α-SrAl2O4 | G₀W₀@r2SCAN (with r2SCAN's spin-orbit coupling added) | theoretical min. direct gap (G0W0, incl. SOC): 7.41 eV | theoretical offset of the smallest direct gap above the band gap in G0W0 with SOC: 0.09 eV
BaThCl6 (space group P-6) | an estimate of Ce³⁺'s light (r2SCAN+U ΔSCF and a learned potential's force constants) | estimated Stokes shift of the Ce³⁺ emission: 0.19 eV | estimated spectral width of each of the two luminescence bands of trivalent cerium at 300 K: 169 meV
MgPtSi (space group Pnma) | r²SCAN | total magnetic moment per atom: 0.00 μB/atom
(11-20)-oriented Ba5Co5O14 surface (space group P-3m1) | r²SCAN | surface energy per unit area: 0.91 J m-2
(101)-oriented Ag2ZnGeTe4 surface (space group I-4) | r²SCAN | surface energy per unit area: 0.29 J m-2
Cd11Ga(CN2)12 (space group C2/m), (101) surface | r²SCAN | ionization potential (IP): 5.05 eV
(112)-oriented Ta4NbGe3 surface (space group I4/mcm) | r²SCAN | surface energy per unit area: 2.05 J m-2
CdInCrS4 (space group Imma) | HSE | theoretical band gap: 2.42 eV
CoAl4 (space group Imma) | r²SCAN | V/N: 15.2 Å3/atom
LaGeS3 (space group P21/c), start: r²SCAN | GW (G₀W₀@r2SCAN) | theoretical band gap: 3.53 eV
melilite-type Y2Be2SiO7 | r²SCAN | total magnetic moment per atom: 0.00 μB/atom
BeGeN2 (space group Pna21) | r²SCAN (remark: no self-trapped carrier was found) | self-trapping energy for holes: 0.00 eV
Cd2Si2AsP3 (space group C2) | the study of doping limits (r2SCAN, against HSE06's band edges) | n-type pinning energy below the CBM: 0.011 eV | p-type Fermi-level pinning energy above the valence-band maximum: -0.04 eV
(10-10)-oriented PtTi3N2 surface (space group P63/mmc) | r²SCAN | surface energy per unit area: 1.74 J m-2
Ba2SrWO6 (space group C2/m) | r2SCAN+rVV10 | V/N: 15.7 Å3/atom
(010)-oriented Na3MoN3 surface (space group Cc) | r²SCAN | surface energy per unit area: 0.68 J m-2